Calculated properties

Q: What does r2SCAN+rVV10//rev-vdW-DF2 give for Al(C2H5)3 adsorbed on Al/Sc-terminated Al3Sc(111) (remark: the same calculation in rev-vdW-DF2 missed its lab check)?
A: The binding energy to the surface (negative if bound) is -1.47 eV and the formation energy, ΔE_form, using solid Al, CH₄ gas and H₂ gas as references is 3.41 eV.

Q: What does r2SCAN+SOC + Boltzmann transport with a constant relaxation time give for WRh3 (P63/mmc) (r2SCAN structure) (remark: the same calculation in r2SCAN missed its lab check on Hall coefficients for a constant mean free path)?
A: The weak-field ordinary Hall coefficient at 295 K with the magnetic field along the a axis is 3.67 ×10⁻¹⁰ m³/C, the 295 K low-field ordinary Hall coefficient (B along c, electrons negative, holes positive) is 8.99 ×10⁻¹⁰ m³/C and the orientationally averaged weak-field ordinary Hall coefficient at 295 K is 5.44 ×10⁻¹⁰ m³/C.

Q: What does PBEsol on r2SCAN geometries give for Sn_i in amorphous Ti₄₂Si₈N₅₀ (relaxed from the largest voids, site-averaged) (remark: the same calculation in r2SCAN missed its lab check; a learned potential made the glass; the glass settled further at some sites; single hops understate the barrier to diffusion)?
A: The smallest single-jump activation barrier is 2.75 eV and the E_sol at the saddle point of the easiest hop, referenced to bulk Sn is 3.10 eV.

Q: What does RPBE//rev-vdW-DF2 give for the reaction N2H4* → 2 NH2* on Mo(110) precovered with 3.6 Br per nm² (1.12 nm² cell)?
A: The barrier height from the adsorbed reactant to the transition state is 0.31 eV, the reverse activation energy relative to the separately adsorbed products is 2.77 eV and the change in apparent activation energy relative to the clean surface, both measured from the gas phase is 0.13 eV.

Q: What does RPBE give for a single Mo adatom on the Ta(110) surface alloy with 25 at.% Mg in the outermost layer (remark: not checked against measurements; the adatom is metastable, as it's lower once it enters or rearranges the surface; the added element's arrangement is assumed)?
A: The ΔE_hop, easy direction is 1.654 eV and the E_exch, barrier for swapping with a top-layer atom is 0.767 eV.

Q: What does harmonic transition-state theory on RPBE//rev-vdW-DF2 give for the hydrogenation of hfac* by H₂O₂* to hfacH* and OOH* on Ir(111) (Hhfac: hexafluoroacetylacetone (enol), hfac: hexafluoroacetylacetonate) (remark: a lower minimum lies just before the saddle)?
A: The log10 of the forward rate constant in site⁻¹ s⁻¹ at 200 °C and unit coverages is 13.0, the log10 of the forward rate constant in site⁻¹ s⁻¹ at 300 °C and unit coverages is 13.1 and the log10 of the forward rate constant in site⁻¹ s⁻¹ at 400 °C and unit coverages is 13.1.

Q: What does r2SCAN+rVV10 give for wurtzite Al0.75Sc0.25N with Ca on 18.8% of the cation sites and compensating vacancies on 6.25% of the N sites (stress-free, one quasi-random Al27Sc12Ca9N45 cell, single domain) (remark: this method missed its lab check)?
A: The d33 is 39.5 pm/V, the d31 is -14.4 pm/V, the d15 is -2.0 pm/V and the effective piezoelectric coefficient d33,f of a clamped film along c is 18.60 pm/V.

Q: What does ωB97M-V/SMD//B3LYP-D4 give for the aqueous cleavage of the Si-F bond of Si(OH)3-F by acid hydrolysis with H3O⁺ (3 further explicit waters, etchant at 1 mol/L, associative path) (remark: this method missed its lab check; the change with temperature is unreliable; probably too high, as the hydronium must stay beside the bond)?
A: The Gibbs energy of activation at 80 °C taken as the largest increase from the reactants or any preceding minimum is 108.7 kJ/mol, the lg(k/s⁻¹) per bond from Eyring theory at 80 °C and c(etchant) = 1 mol/L is -3.2, the Gibbs energy of activation at 160 °C taken as the largest increase from the reactants or any preceding minimum is 124.4 kJ/mol and the lg(k/s⁻¹) per bond from Eyring theory at 160 °C and c(etchant) = 1 mol/L is -2.0.

Task: estimate the r²SCAN result for diffusion of interstitial Ta in TiSi₂ (Fddd) (c > b > a).
Answer: QTAIM charge of Ta in the ground-state configuration 0.74 e, local magnetic moment on Ta in the most stable configuration 0.0 μ_B, ground-state relaxation volume 24.7 Å3, d_min(Ta-Si) in the lowest-energy configuration 2.55 Å and d_min(Ta-Ti) in the lowest-energy configuration 2.56 Å

Q: What does r²SCAN give for a-In-Zn-O (In:Zn = 2:1) containing an F_i defect (q = -1, In–F–In bridging fluoride, bond lengths 2.17 and 2.24 Å) (remark: a learned potential made the glass)?
A: The highest harmonic vibrational frequency of the defect atoms (host fixed) is 340 cm^-1 and the net charge on that F (Bader partitioning) is -0.80 e.

Task: estimate the HSE06 result for interstitial H near the interface of HfO₂/SiO₂ on Si(110) (5.2 Å into the amorphous HfO2 from interface 3, the second interface of SiO2 with HfO2, bonded to 1 O at charge +1, bonded to 2 Hf at charge -1) (remark: one site in one model).
Answer: spin-only total magnetic moment of the supercell, charge state +1 0.00 μ_B, nearest-neighbour distance of the H atom (H–O), q = +1 0.968 Å and IAO charge of the H atom, charge state +1 0.39 e

Task: estimate the r²SCAN result for the point defect V_P in cubic InP (F-43m) (net magnetization 0 μB (q = +1), 1 μB (q = 0)) (remark: one charge is never the lowest (negative U); such energies were too low in their lab check).
Answer: vertical photoionization energy for electron emission from charge state 0 0.62 eV and vertical emission energy for recombination of a valence band hole with the defect in charge state 0 0.41 eV

Q: What does rev-vdW-DF2 give for the surface reaction SiC* → C* + Si* over the Al-terminated (110) plane of Al₃Ta (remark: not checked against measurements)?
A: The surface reaction energy ΔE, each adsorbate in its own cell is 1.28 eV.

Q: What does PBE0-D3(BJ)//ωB97X-D3(BJ) give for gaseous BCl3(OH2) (name: aquatrichloroboron) (remark: not checked against measurements)?
A: The VIE is 10.41 eV, the adiabatic ionization potential is 10.02 eV, the adiabatic electron affinity (optimised anion fragmented but still loosely held together) is 0.97 eV and the vertical photodetachment energy of the anion (loosely associated fragments) is 5.36 eV.

Q: What does r2SCAN-D4//PBE0-D3(BJ) give for the gas-phase reaction InMe2(NHtBu) → InMe2(NH2) + Me2C=CH2 (remark: not checked against measurements)?
A: The enthalpy change of the reaction at 298 K is 62.1 kJ/mol.

Q: What does LDA give for Hf₀.₅Zr₀.₅O₂:Ta,N (P21/c monoclinic) with 6.25% cation-site Ta and 3.12% anion-site N (fully relaxed, single Hf₁₅Zr₁₅Ta₂O₆₂N₂ SQS) (remark: not checked against measurements)?
A: The energy relative to the polar o-phase (Pca2_1) is -51.0 meV per formula unit.